Compound & Space group & System & Functional & Surface formation energy [J m⁻²] \\
\hline
Zr3P & I-4 & (121) surface & r2SCAN meta-GGA & 1.91 \\
Al$_{3}$IrNi$_{2}$Y$_{3}$(30$\bar{3}$1) surface & P$\bar{6}$2m & no spin & r2SCAN meta-GGA & 1.53 \\
Ti$_{3}$P(101) surface & Pnma & - & DFT (PBEsol) & 2.31 \\
Be$_{2}$RuNi$_{2}$Th(041) surface & Cmmm & no spin & r2SCAN meta-GGA & 2.17 \\
indium monotelluride-II(311) surface & - & - & r2SCAN+rVV10 & 0.44 \\
Ir$_{6}$TaEr(201) surface & P4/mmm & - & r2SCAN meta-GGA & 2.47 \\
Sn$_{3}$Zn$_{8}$PbO$_{16}$(010) surface & P2 & - & r2SCAN meta-GGA & 1.16 \\
ordered Ta$_{0.5}$Nb$_{0.5}$N(20$\bar{2}$1) surface & P$\bar{6}$m2 & - & r2SCAN meta-GGA & 3.02 \\
Ta5Ga2N & I4/mmm & (103) surface & r2SCAN meta-GGA & 2.12 \\
Ti3WO & Pm-3m & (210) surface & r2SCAN meta-GGA & 2.16 \\
pyrochlore Tl$_{2}$Ge$_{2}$O$_{7}$(110) surface & - & - & r2SCAN meta-GGA & 1.05 \\
ordered In$_{0.8}$Ga$_{0.2}$N(10$\bar{2}$) surface & P2$_{1}$ & - & r2SCAN meta-GGA & 1.67 \\
In$_{3}$Sr$_{7}$O$_{2}$(110) surface & Cmmm & - & r2SCAN meta-GGA & 0.65 \\
Ir$_{6}$ZrEr(111) surface & P4/mmm & - & r2SCAN meta-GGA & 2.48 \\
HoCoNi$_{2}$Be$_{2}$ & Cmmm & (110)-oriented surface & r2SCAN meta-GGA & 2.19 \\
Ta$_{4}$CuNa$_{3}$O$_{12}$(10$\bar{1}$1) surface & R3 & - & r2SCAN meta-GGA & 1.14 \\